Computed values

According to HSE06, an O vacancy near the interface of SiO2 deposited on the polar faces of Al0.25Ga0.75N (a-SiO2, 2.6 Å from interface 1 on metal-polar Al0.25Ga0.75N(0001), site with 2 Si neighbours) (remark: one site in one model; shallow levels aren't counted) has a most stable defect charge state with the Fermi energy at the valence-band maximum of Al0.25Ga0.75N of 2 e and a most stable defect charge when the Fermi energy is at the bottom of the Al0.25Ga0.75N conduction band of 0.00 e.
At the r2SCAN level, a •N≡Ga3 dangling bond with an added Cl, near the interface of Si3N4 on polar-face Al0.25Ga0.75N (depth 1.0 Å in the Al0.25Ga0.75N, N-polar (000-1) face against Si3N4, interface 2) (remark: one site in one model; shallow levels aren't counted; a lower structure may be missing; the passivant also bonds to other atoms; the passivant doesn't stay bonded at the defect; the defect moves or rebonds away from this site) shows a most stable defect charge state with the Fermi energy at the valence-band maximum of Al0.25Ga0.75N of 1 e and a most stable defect charge when the Fermi energy is at the bottom of the Al0.25Ga0.75N conduction band of -2 e.